Simulation summary

Formula & Symmetry & Theory & DOS near E_F (about ±0.4 eV) [states/eV per atom] & Isotropic shear modulus μ (Hill approximation) [GPa] & Hill-averaged Young's modulus [GPa] & Highest Γ-point phonon frequency of the simulation cell [cm^-1] & Formation energy referenced to the C2/m phases of BaZnIn and SrZnIn [meV per atom] & Hill-averaged Poisson ratio \\
\hline
BaSr3Zn4In4 & No. 6 & DFT-PBEsol & 0.549 & 23.02 & 57.95 & 156.2 & 5.070 & 0.259 \\